First-principles data

compound & case & functional & remark & shortest N-Ir distance [Å] & Bader charge of the N solute [e] & expansion normal to the boundary, relative to the clean one [Å] \\
\hline
N at the Σ3(112)[1$\bar{1}$0] symmetric tilt GB in fcc Ir & interstitial occupancy, solute areal density of 2.76×10¹⁴ cm⁻² & r2SCAN meta-GGA & the solute changed the boundary's structure & 2.04 & -0.93 & 0.17 \\